Calculated properties

beta-silicon nitride, interstitial tantalum (Ta(i)), charge +3, spin 1, about S6 symmetry, nucleus: Ta with 6 N at 2.34 Å, part of the defect and with the most spin
functional: DD-PBE0 on HSE06 geometries
remark: transition-metal guests' couplings missed their lab check; the orbital term is left out, and may be large; the isotropic part lacks core polarization
¹⁸¹Ta anisotropic hyperfine parameter b (A∥ = a + 2b): -0.17 MHz

diamond cubic silicon (No. 227), interstitial tantalum (Ta(i)), charge +1, spin 1, about C3v symmetry, nucleus: Ta with 10 Si at 2.44 to 2.81 Å, part of the defect and with the most spin
functional: r2SCAN on HSE06 geometries
remark: transition-metal guests' couplings missed their lab check; the ground state is unsure; sensitive to the k-mesh; the orbital term is left out, and may be large; the isotropic part lacks core polarization; in a test radical the isotropic part was over 25% off the all-electron value
¹⁸¹Ta anisotropic hyperfine parameter b (A∥ = a + 2b): -8.26 MHz

monoclinic HfO2 (P21/c), interstitial Ta, charge +2, spin 1/2, about C1 symmetry, nucleus: Ta with 7 O at 2.07 to 2.39 Å and 2 Hf at 2.54 to 2.76 Å, part of the defect and with the most spin
functional: DD-PBE0 on HSE06 geometries
remark: transition-metal guests' couplings missed their lab check; the orbital term is left out, and may be large; the isotropic part lacks core polarization
¹⁸¹Ta anisotropic hyperfine parameter b (A∥ = a + 2b): 66.0 MHz